Simulation summary

r2SCAN gives Ba₂Pt₆GeSi (C2/m) a bulk modulus of 116 GPa.